DFT results

## MoReS2Se2 [Cm, monoclinic]
LDA results
remark: doubtful: it includes the strain energy of another functional's geometry
energy of formation: -0.63 eV per atom

## palladium [Fm-3m, cubic]
AM05 results
bulk modulus: 207 GPa
lab value: bulk modulus = 180.8 GPa (300 K)